{"compound": "trigonal Fe9Al2Ge", "space_group": "P-3m1", "method": "DFT-HSE06", "calculated band-gap energy [eV]": 0.00}
{"compound": "rhombohedral Ag8In3Sb", "space_group": "R3m", "method": "DFT-HSE06", "calculated band-gap energy [eV]": 0.00}
{"compound": "orthorhombic ZrFe5B2", "space_group": "Immm", "system": "no spin", "method": "HISS", "calculated band-gap energy [eV]": 0.00}
{"compound": "InZnI3", "space_group": "C2/m", "method": "DFT-HSE06", "calculated band-gap energy [eV]": 3.36}